In<sub>3</sub>Te(110) (P4/mmm, No. 123), d<sub>slab</sub> = 5.6 Å
functional: GGA-PBEsol
D(E) averaged from about 0.2 eV below to about 0.2 eV above E<sub>F</sub>: 0.521 states/eV per atom

Zn<sub>2</sub>InSb<sub>2</sub>(11-20) (P-3m1, No. 164), d<sub>slab</sub> = 4.3 Å
functional: GGA-PBEsol
D(E) averaged from about 0.2 eV below to about 0.2 eV above E<sub>F</sub>: 0.356 states/eV per atom

TaIrCo(10-10) (P6<sub>3</sub>/mmc, No. 194), d<sub>slab</sub> = 11.0 Å
functional: GGA-PBEsol
D(E) averaged from about 0.2 eV below to about 0.2 eV above E<sub>F</sub>: 0.728 states/eV per atom

Zr2Ti3Si4 (P21/c), (010) surface, 6.8 Å film
functional: GGA-PBEsol
D(E) averaged from about 0.2 eV below to about 0.2 eV above E<sub>F</sub>: 0.929 states/eV per atom

La2Ni2Sn (P4/mbm), (100) surface, 11.2 Å film
functional: r²SCAN
D(E) averaged from about 0.2 eV below to about 0.2 eV above E<sub>F</sub>: 0.604 states/eV per atom

Ca2Rh2Sb (C2/c), (010) surface, 11.3 Å film
functional: HISS
D(E) averaged from about 0.2 eV below to about 0.2 eV above E<sub>F</sub>: 0.258 states/eV per atom

CaCu<sub>2</sub>Si(10-10) (P6<sub>3</sub>/mmc, No. 194), d<sub>slab</sub> = 10.5 Å
functional: HSE
remark: doubtful
D(E) averaged from about 0.2 eV below to about 0.2 eV above E<sub>F</sub>: 0.337 states/eV per atom

Zr<sub>2</sub>O(11-20) (P-3m1, No. 164), d<sub>slab</sub> = 6.5 Å
functional: r2SCAN+rVV10
D(E) averaged from about 0.2 eV below to about 0.2 eV above E<sub>F</sub>: 0.716 states/eV per atom